Computed values

Crystal	Space group	Case	Method	Remark	Result
amorphous Si3N4 with 4.3 NH2 and 4.3 NH per nm²	-	reaction [C4H10N]H* + Hf(NMe2)4 → [C4H10N]Hf(NMe2)3* + HNMe2 (Hf(NMe2)4 = tetrakis(dimethylamido)hafnium) at a full inhibitor layer of butylamine (bound by BuNH2 → C4H11N*; 1.7 per nm²), 1.16 nm² cell	r2SCAN+rVV10	an unconfirmed saddle; one patch of a glass that a learned potential made; other bonds change too; the slab has a lower form	shorter of the two reacting H-N distances at the TS 1.28 Å; longer of the two H-N distances involved in the reaction at the transition state 1.33 Å; shorter of the two reacting Hf-N distances at the TS 2.28 Å; longer of the two Hf-N distances involved in the reaction at the transition state 2.32 Å
reactant complex of the gas-phase oxidative addition RhCp(CO) + SiH2Cl2 → Rh(SiH2Cl)CpCl(CO)	-	S = 0	PBE0-D3(BJ)//ωB97X-D3(BJ)	not checked against measurements	relative enthalpy at 298 K (vs. separated reactants) -74.7 kJ mol⁻¹
gaseous MoH(cyclo[CH2CHCHCHCHCHCH])(OC6H5)(CO)2	-	-	ωB97X-D3(BJ)	a species has a lower, rearranged form	electric dipole moment 4.54 D
α-cristobalite SiO₂(101) slab with single (Q3) silanols at a coverage of 4.9 nm⁻²	-	Hf atom (in C8H23HfN4; bonded to 4 N, and to 2 O of the surface) of the adsorbed product of the step O-Hf(NEtMe)3* + Me2NNH2 → O-Hf(NEtMe)2(NHNMe2)* + HNEtMe (earlier: Hf(NEtMe)4 binds at O-H and loses NEtMe as HNEtMe), adsorbed at a surface density of 0.61 × 10¹⁴ per cm²	HSE06 ΔSCF on r2SCAN+rVV10 geometries	not checked against measurements; the product may have lower forms; less sure for a transition metal in a compound	shift in Hf 4f7/2 binding energy from that of Hf with 4 N nearest neighbours in Hf(NEtMe)4 vapour 0.67 eV
gallium(III) phosphide	No. 216	As on P's site at the coherent twin boundary on (111), ortho-twin, in the 0 charge state	PBEsol on rescaled r2SCAN geometries (VASP)	not checked against measurements	segregation energy at the site closest to the fault plane (negative = bound) -0.008 eV
monoclinic HfO₂(1̄11) hydroxylated to 2.3 bridged and 2.3 terminal OH groups/nm²	-	surface Hf atom (bonded to 7 O; 2.2 Å below the surface's top heavy atom; one of 3 alike)	r2SCAN on r2SCAN+rVV10 geometries	-	Q_Bader of Hf (ground state) 2.65 e; Bader charge on Hf in the core-hole state, including the charge of the hole 2.79 e
the reaction CF3C(O)O* → CF2C(O)O* + F* on Rh(211)	-	-	rev-vdW-DF2	this method missed its lab check	reaction barrier measured from the adsorbed reactant 1.33 eV
amorphous phase of In-Ga-Zn-O with 2:1:3 cation stoichiometry	-	O atom (bonded to 1 In, 1 Ga and 2 Zn; 2.58 Å from the defect) at interstitial H (charge -1; as H on metal; nearest metals Zn at 1.6 Å, Zn at 1.9 Å, Zn at 2.8 Å, Zn at 3.0 Å and In at 3.1 Å)	r2SCAN	not checked against measurements; a learned potential made the glass; the structure isn't a minimum in HSE06; usually not the lowest form at this charge; without the cell's charged background, about 0.2 eV higher per unit of positive charge; with the core hole its sign may differ	O 1s XPS binding energy shift (initial-state approximation) referenced to the mean of all O sites in the defect-free film -0.12 eV; O 1s BE shift (initial state only, same atom, defective minus pristine) -0.09 eV
surface V_Ca on CaSi(001) (CrB prototype, Ca/Si termination)	-	bulk-terminated surface	PBEsol + transition-state theory with r2SCAN vibrations	the same calculation in r2SCAN missed its lab check on pure metals' adatoms; its lowest form is Si vacancy plus Si on Ca's site; may not be converged with the cell's size; this ideal face wouldn't be stable in equilibrium	log10 of the surface diffusion coefficient for mass transport times layer thickness, δD_s in cm³/s, at 100 °C along [100] for the stoichiometric crystal -43.7; log10 of the surface diffusion coefficient for mass transport times layer thickness, δD_s in cm³/s, at 300 °C along [100] for the stoichiometric crystal -31.7; log10 of the surface diffusion coefficient for mass transport times layer thickness, δD_s in cm³/s, at 400 °C along [100] for the stoichiometric crystal -28.3
gas-phase dissociation TiPhCl3⁺ → TiCl3 + Ph⁺	-	-	ωB97M-V//ωB97X-D3(BJ)	not checked against measurements	energy change on dissociation at 0 K 1.46 eV
a-In-Ga-O (cation ratio In:Ga = 3:1)	-	In atom (neighbours O at 2.08, 2.16, 2.22, 2.24 and 2.31 Å; H at 1.96 Å; nearest metal In at 3.04 Å; 1.96 Å from the defect) at an O vacancy holding one H (charge +1; as H on metal; the missing O was bonded to 3 In and 1 Ga; nearest metals In at 2.0 Å, In at 2.2 Å, In at 2.3 Å, Ga at 2.9 Å and In at 3.7 Å)	HSE06 ΔSCF on r2SCAN geometries	not checked against measurements; a learned potential made the glass; without the cell's charged background, about 0.2 eV higher per unit of positive charge	In 3d chemical shift in binding energy, referenced to the average of all In sites in the defect-free film 0.13 eV
gas-phase dissociation MoCpCl(CO)3⁺ → MoCpCl(CO)2⁺ + CO	-	-	ωB97M-V//ωB97X-D3(BJ)	not checked against measurements; far from the other functionals	energy change on dissociation at 0 K 0.83 eV